At the GGA-PBE level, the neutral Si vacancy in trigonal TaSi$_{2}$ [P3$_{2}$12] (Si-rich limit, 27-atom supercell) shows an E$_{form}$ of 2.1 eV.
According to PET-OMat-S (machine-learned potential), the neutral In vacancy (site 2 of 3) in trigonal InGaN$_{2}$ [P3m1] (36-atom supercell, referenced to the pure elements) has an E$_{form}$ of 5.8 eV.
According to PET-OMat-S (machine-learned potential), the neutral Cu vacancy in orthorhombic Ag$_{2}$CuAl$_{2}$ [Immm] (35-atom supercell, referenced to the pure elements) has an E$_{form}$ of 0.5 eV.
At the PET-OMat-S (machine-learned potential) level, a neutral C vacancy (site 2 of 2) in GeSi5C2 [Pmm2] (32-atom cell, from the pure elements) shows an E$_{form}$ of 1.7 eV.
At the r2SCAN+SOC level, a neutral S-on-W antisite (site 1 of 2) in a sheet of NbW2S6 (27-atom cell, from the pure elements) (remark: doubtful: it includes the strain energy of another functional's geometry) shows an E$_{form}$ of 5.1 eV.
At the PBE+D3(BJ) level, a neutral S interstitial in TiMo3S8 [P-6m2] (36-atom cell, from the pure elements) shows an E$_{form}$ of 1.7 eV.
According to GGA-PBE, a neutral Hg vacancy in HgZnSSe [R3m] (28-atom cell, from the pure elements) (remark: doubtful: it includes the strain energy of another functional's geometry) has an E$_{form}$ of 0.7 eV.
At the r2SCAN meta-GGA level, the neutral S vacancy in a sheet of InGaSSe (36-atom supercell, referenced to the pure elements) shows an E$_{form}$ of 2.4 eV.
According to GFN1-xTB (tight binding), a neutral Ir interstitial in fcc Ir (27-atom supercell, referenced to the pure elements) has an E$_{form}$ of 4.9 eV.
At the PET-OMat-S (machine-learned potential) level, the neutral Hf vacancy in tetragonal HfNi$_{2}$Si$_{2}$ [I4/mmm] (25-atom supercell, referenced to the pure elements) shows an E$_{form}$ of 3.7 eV.
According to AM05, a neutral interstitial H atom in monoclinic Sn$_{4}$GeSi$_{7}$ [Pm] (24-atom supercell, referenced to the pure elements) (remark: doubtful: it includes the strain energy of another functional's geometry) has an E$_{form}$ of 1.1 eV.
At the MACE-MPA-0 (machine-learned potential) level, a neutral Bi-on-Te antisite (next to 3 Bi) in rhombohedral SnBiSbTe$_{4}$ [R3m] (28-atom supercell, referenced to the pure elements) (remark: doubtful: it includes the strain energy of another functional's geometry) shows an E$_{form}$ of 0.6 eV.
At the AM05 level, a neutral Ti-on-Si antisite (site 3 of 4) in orthorhombic HfTiSi$_{4}$ [Amm2] (30-atom supercell, referenced to the pure elements) (remark: doubtful: it includes the strain energy of another functional's geometry) shows an E$_{form}$ of 1.4 eV.
At the SevenNet-0 (machine-learned potential) level, a neutral Co-on-Ag antisite in rhombohedral CoAg [R$\bar{3}$m] (Co-rich limit, 32-atom supercell) shows an E$_{form}$ of 0.6 eV.
At the PET-OMat-S (machine-learned potential) level, the neutral Ti vacancy in FeB-type TiSi [Pnma] (Ti-rich limit, 32-atom supercell) shows an E$_{form}$ of 3.0 eV.
At the GGA-PBE level, the neutral Nb vacancy in tetragonal NbAs$_{2}$ [I4/mmm] (Nb-rich limit, 27-atom supercell) (remark: doubtful: it includes the strain energy of another functional's geometry) shows an E$_{form}$ of 2.0 eV.